r2SCAN+rVV10 gives an I atom (bonded to 2 Hf of the surface) of reacted SiI4 (split into I3Si (on Hf and O) and I (on Hf)) on bare m-HfO2(-111) surface (adsorbed at a surface density of 0.76 × 10¹⁴ per cm²) (remark: other products may be lower) a length of the shortest bond from iodine to surface hafnium of 2.94 Å, a d_max(I–Hf) to the surface of 3.51 Å and a height above the topmost non-hydrogen atom of the adsorbate-free surface of 1.4 Å.